## BaSrTi2O6 [P4/mmm], 1 + 1 superlattice
PBEsol results
remark: doubtful
hole mass (harmonic mean over directions): 1.125 m_e

## scandium niobate (ScNbO4) [Cmmm, orthorhombic]
r2SCAN results
hole mass (harmonic mean over directions): 2.034 m_e

## ordered In0.25Ga0.5Al0.25As0.5P0.5 [Pm, monoclinic], 3/3 SL
PBEsol+D3(BJ) results
hole mass (harmonic mean over directions): 0.179 m_e

## ordered AlAs0.5P0.5 [P3m1, trigonal], 1/1 SL
PBEsol results
hole mass (harmonic mean over directions): 0.328 m_e